{"compound": "conversion of adsorbed CCHCCHCHO and adsorbed oxygen into adsorbed CCHCCHCO and adsorbed OH on Ru(0001)", "method": "r2SCAN+rVV10//rev-vdW-DF2", "remark": "not checked against measurements", "reaction energy (each species adsorbed separately) [eV]": 0.42}